Calculated properties

r2SCAN meta-GGA run on wurtzite GaN [P63mc, no. 186], complex formed by manganese replacing gallium and boron replacing gallium, charge 0, C1 symmetry, local vibrational mode: the highest of 9 (remark: may lie within the host's longitudinal optical band) finished: mode kinetic energy fraction on the defect B = 0.45, modal KE fraction (N neighbour, 1.68 Å from defect B) = 0.10, modal KE fraction (N neighbour, 1.67 Å from defect B) = 0.09, modal KE fraction (N neighbour, 1.66 Å from defect B) = 0.09, modal KE fraction (N neighbour, 1.62 Å from defect B) = 0.05, angle between the c axis and the displacement of the defect B atom = 73 deg
r2SCAN+rVV10 run on pristine Ru(0001), band of the antisymmetric W-C stretch of C bonded to O and W (one mode per cell) at the reacting site after the step W(CO)6 → W(CO)5* + CO*, 1.0 nm² cell (remark: the product may have lower forms) finished: mean internuclear distance r of the bonds taking part in the stretch = 2.034 Å, longitudinal Cartesian force constant between the bonded atoms = 8.7 eV/Å², assigned motion's contribution to the vibrational band = 72 %
r2SCAN on r2SCAN+rVV10 geometries run on W(110)-(2×1)-O (θ = 1/2, 3-fold hollow sites), surface W atom (bonded to O and 10 W, and to S of the adsorbate; 1.1 Å below the adsorbate-free surface's top heavy atom) beside the adsorbed product of the step H2S → SH* + H* (H2S dissociates at a bond to H), coverage 0.88 per nm² (remark: the product may have lower forms) finished: Q_Bader of W (ground state) = 0.53 e, Q_Bader of W (final state, incl. core-hole charge) = -0.05 e
rev-vdW-DF2//r2SCAN+rVV10 run on Al-adatom-stabilized clean AlN(000-1)-(2×2) surface, reaction CBr4(g) → CBr3* + Br* (dissociative adsorption; CBr3 goes to the Al adatom and Br to the N rest atom) at an adatom and the nearest rest atom (bare Al and bare N), 1.00 nm² cell (remark: not checked against measurements) finished: energy change on going from the separated reactants to the product = -2.42 eV
HSE06 ΔSCF on r2SCAN+rVV10 geometries run on Si(100)-(2×1) with the dangling bond of every dimer atom saturated by one F, C atom (bonded to 3 H and N; C-N 1.47 Å; one of 2 alike) of intact adsorbed ZrCp(NMe2)3, coverage 0.85 per nm² (remark: not checked against measurements; at best metastable, as a reacted form is lower) finished: ΔEB(C 1s) vs. gas-phase CpZr[N(CH3)2]3 (C bonded to 3 H and N) = 0.58 eV
HSE06-D3(BJ) run on hydroxylated (101) face of α-cristobalite SiO2 with 4.9 OH nm⁻² present as single silanols, band of the antisymmetric C-H stretch of CH3 bonded to Si (6 modes per cell) at the reacting site before the step O-SiMe3* + SiCl4 → O-SiCl3* + SiMe3Cl (earlier: SiMe3(NMe2) binds at O-H and loses NMe2 as HNMe2), 1.6 nm² cell (remark: such values missed their lab check in r2SCAN+rVV10) finished: intensity-weighted harmonic frequency ΣI_iω_i/ΣI_i = 3123 1/cm
r2SCAN+rVV10 run on unsupported 6-cation-layer HfO2 (111) slab cleaved from the monoclinic P21/c phase, bare, doped with 2 La for Hf and 1 O vacancy per 49 Å² cell, dopants in the second cation layer (remark: not checked against measurements; the k-mesh can miss a band edge) finished: ionization potential (IP) at the face nearest the dopants = 6.29 eV, IE (face away from the dopants) = 7.18 eV, surface electron affinity on the side of the slab closer to the dopants = 2.48 eV, E_vac − E_CBM at the far surface = 3.37 eV, calculated bandgap (counting any surface states) = 3.8 eV
r2SCAN+rVV10 run on clean In2O3(111) (bixbyite, space group Ia-3), O atom (bonded to Mo) of intact adsorbed MoO2Cl2, coverage 0.56 per nm² (remark: at best metastable, as a reacted form is lower) finished: bond length d(O-Mo) = 1.67 Å, z coordinate relative to the highest non-hydrogen atom of the slab without adsorbate = 2.1 Å
harmonic transition-state theory on rev-vdW-DF2 run on decomposition of Co(CH2CHCH2)(CO)3* to Co(CO)3* + CH2CHCH2* on H-covered Co/Si-terminated CoSi(100) at 15.4 H/nm², 1.56 nm² cell (remark: this method missed its lab check on clean surfaces' barriers; an adsorbed state may be short-lived; DFT didn't follow the whole path; may be too fast, as any rise to the separated fragments isn't counted) finished: log10(kf/s⁻¹) at 200 °C = 5.8, log10(kf/s⁻¹) at 300 °C = 7.1, log10(kf/s⁻¹) at 400 °C = 8.1
DD-r2SCAN run on diamond-cubic Ge [Fd-3m], S on Ge's site next to a vacancy of Ge, net spin 1 μB at charge -1 and 0 μB at charge -2 (remark: less sure for a partly filled level; depends on the cell's size; other motions may carry the capture; such barriers missed their lab check, and real ones can be far lower) finished: Eb (Marcus), hole capture, q = -2 = 0.73 eV
optB88-vdW//rev-vdW-DF2 run on scission of surface-bound Hf(NH)F into surface-bound HfF and NH on the Hf/N termination of HfN(100) (remark: this method puts whole depositions too far uphill) finished: energy of reaction with all species adsorbed separately = 2.30 eV
r2SCAN + one-dimensional multiphonon theory with HSE06 coupling run on monoclinic ZrO2 [P21/c], Pd on Zr's site, net spin 1 μB at charge -1 and 0 μB at charge -2, in a metastable form at charge -2 (remark: a lower electronic state was found; such values missed their lab check badly, and real capture can be far faster) finished: electron-capture cross section of the -1 charge state at room temperature, direct multiphonon process = 9e-19 cm²
rev-vdW-DF2 run on reaction Ni(CH2CHCH2)Cp(g) + 4 SiH2I2(g) → NiSi2(s) + CpH(g) + 2 SiI4(g) + 3/2 C2H2(g) + 9/2 H2(g) (remark: this method missed its lab check, putting depositions too far uphill) finished: electronic contribution to the reaction energy = 1.52 eV, ΔrG at 200 °C, pi = 1 bar for every gas = -0.86 eV, ΔrG at 300 °C, pi = 1 bar for every gas = -1.29 eV, ΔrG at 400 °C, pi = 1 bar for every gas = -1.72 eV
LAK on r2SCAN geometries run on amorphous mixed oxide of indium, gallium and zinc in the atomic proportions 2:1:3, O atom (bonded to 3 In; 3.38 Å from the defect) at interstitial H (charge -1; as a hydroxyl; nearest metals Zn at 2.5 Å, In at 2.7 Å, Zn at 2.7 Å, Zn at 2.8 Å and In at 3.1 Å) (remark: such values missed their lab check; a learned potential made the glass; metals trap two of the electrons, and in HSE06 such forms are almost never as stable as charge +1; includes a lasting rearrangement of the glass) finished: ¹⁷O C_Q = 4.26 MHz
ωB97M-V/SMD//B3LYP-D4 with 12 explicit outer waters plus a DLPNO-CCSD(T) correction found without them run on the aqueous equilibrium [Ru(C2H4NO2)(H2O)4]⁺ ⇌ [Ru(C2H4NO2)(OH)(H2O)3] + H⁺, ligand, in any protonation state: glycinate (remark: the same calculation in ωB97M-V/SMD missed its lab check; the method's mean absolute error on like measurements is 1.9 log units) finished: pKa (25 °C) = 10.3
r2SCAN+rVV10 run on bare diamond(100) surface in its (2×1) symmetric-dimer reconstruction, etch step F2(g) → 2 F (each on 1 C) (F2 breaking its F-F bond), 1.01 nm² cell (remark: its k-points omit Γ, so the gap may be too wide; r2SCAN+rVV10's magnetism here may be an artefact) finished: calculated energy gap Eg of the thin slab with its surface states prior to the reaction = 1.83 eV, calculated HOMO–LUMO gap of the thin slab with the reaction products adsorbed, including surface states = 1.96 eV